Computed values

PBEsol0 predicts that a boron-for-copper substitution (site 1 of 2) in Cu3Nb2O8 (copper niobium oxide) in P-1 (site fraction 1/6) (remark: not the ground state) has a calculated gap between filled and empty levels of 1.884 eV, a net spin moment of the cell of 4 μB and a largest spin moment on one atom of 0.756 μB. r2SCAN meta-GGA predicts that the AsAuSr (11-20) surface in P-6m2 (film 6.6 angstroms in thickness) has a mean distance to the nearest neighbour of 2.727 Å, a distance between the film's outermost nuclei of 4.790 Å and a shortest distance between two atoms of 2.506 Å. r2SCAN meta-GGA gives Si(Nb)× (site 1 of 3) in CNb10Si6 in P-31m (relative to the pure elements, supercell of 34 atoms) a formation energy of 1.8 eV. DFT (PBEsol) gives Fr(Rb)× in Ag3FrRb2Sb2 in R-3m (relative to the pure elements, supercell of 32 atoms) a formation energy of 0.2 eV. PET-OMat-S (machine-learned potential) predicts that Nb substituting for Hf in C14 HfFe2 in P63/mmc (1 in 12) has a substitution energy of 0.5 eV. PBE0@PBE predicts that the HgKS (001) surface in C2/m (film 21.3 angstroms in thickness) has a calculated band gap of 2.4 eV. DFT (PBEsol) predicts that Fe(Pt) in Ba4O6Pt in R-3c (site fraction 1/4) has a net spin moment of the cell of 4 μB and a largest spin moment on one atom of 3.083 μB. r2SCAN meta-GGA predicts that Ta2MnOs in P4/mmm has a density of states within about 0.4 eV of the Fermi level of 0.767 states/eV per atom and a largest spin moment on one atom of 0.000 μB.